Q: What does PET-OMAD-S (machine-learned potential) give for RhCu2Al6 (P2/m, no. 10)?
A: The atomic volume is 16 Å^3/atom.

Task: estimate the GGA-PBE result for Sn3Si2Ge5 (R3m, no. 160) (under uniaxial strain of +1.6% in the [0001] direction, other dimensions fixed).
Answer: average nearest-neighbor distance 2.557 Å, distance from silicon to the closest atom in its first coordination shell 2.461 Å and distance from silicon to the furthest atom in its first coordination sphere 2.662 Å

Q: What does HSE06@PBE give for LiLa4AuO8 (Cmmm, no. 65) (under uniaxial strain of +3% in the [001] direction)?
A: The calculated smallest direct gap is 3.382 eV.

Task: estimate the MACE-MPA-0 (machine-learned potential) result for Nb3MoRu5Co3 (Pmm2) (-1% uniaxial strain along [001]).
Answer: atomic volume 14 Å^3/atom

As measured, InGaO3 (β-Ga2O3 type, C2/m) at ambient pressure has a band gap of 3.3 eV (approximate).
Task: estimate the HSE06@PBE result for InGaO3 (R-3) (at 4 GPa).
Answer: calculated band-gap energy 3.5 eV

Q: What does GGA-PBE give for NbTi3O8 (C2/m, no. 12) (under uniaxial strain of +1.2% in the [100] direction)?
A: The distance from niobium to the furthest atom in its first coordination sphere is 2.027 Å and the mean transverse strain ε_trans is -0.447 %.

Q: What does WC give for a 2D form of BiSb5Se9 (uniaxial ΔL/L0 = +0.8% along the in-plane direction orthogonal to a shortest lattice vector)?
A: The E_vac − E_VBM is 5.5 eV.

Q: What does MACE-MPA-0 (machine-learned potential) give for MgCd4O5 (I-4, no. 82)?
A: The softest optical mode frequency at q = 0 (negative if unstable) is 80.17 cm^-1.

Task: estimate the vdW-DF-cx result for TiSnS4 (P-3m1, no. 164) (at a pressure of 3 GPa).
Answer: calculated band-gap energy 0.0 eV

Q: What does MACE-MPA-0 (machine-learned potential) give for FeCo2Pt (Pmm2) (remark: without LO-TO splitting)?
A: The ω_max(Γ) is 212 cm^-1.

Experiment gives ZnF2 (P42/mnm) a band gap of 7.0 eV.
Task: estimate the GGA-PBE result for rutile ZnF2 (P4_2/mnm, no. 136).
Answer: calculated band-gap energy 3.4 eV

Q: What does RPBE give for Cs2TaNbS6 (Fm-3m, no. 225)?
A: The atomic volume is 25 Å^3/atom.

Task: estimate the DFT-LDA result for gahnite (ZnAl2O4) ((001) plane strained biaxially by -1.2%) (remark: doubtful).
Answer: mh* (harmonic average over directions) 0.913 m_0

Experiment gives VO2 (monoclinic, P21/c) a band gap of 0.7 eV (low-temperature semiconducting phase).
Task: estimate the PBE+D3(BJ) result for VO2 (P-3m1, no. 164).
Answer: calculated band-gap energy 0.0 eV

Q: What does r²SCAN give for Li2Ag2VO4 (Amm2)?
A: The largest atomic spin magnetic moment is 0.000 Bohr magnetons.

Task: estimate the PET-OMAD-S (machine-learned potential) result for W2S3Se (P3m1) (remark: doubtful: it includes the strain energy of another functional's geometry).
Answer: E_f -0.5 eV atom⁻¹